Simulation summary

* PbHg3S4 (space group P-43m, no. 215): MACE-MPA-0 (machine-learned potential) (remark: without LO-TO splitting) highest optical phonon frequency at Γ 229 1/cm